HSE06 run on dichromium pentoxide [No. 63] finished: calculated minimum vertical gap between the valence and conduction bands = 3.18 eV
GW (G0W0@r²SCAN) run on BCAO [No. 148] finished: calculated minimum vertical gap between the valence and conduction bands = 3.31 eV, calculated band gap including spin-orbit coupling = 3.09 eV, energy separation between the spin-up and spin-down valence band maxima = 1.17 eV, absolute energy difference between the majority- and minority-spin CBMs = 0.07 eV, QP weight at the VBM = 0.67, Z factor at the conduction band edge = 0.66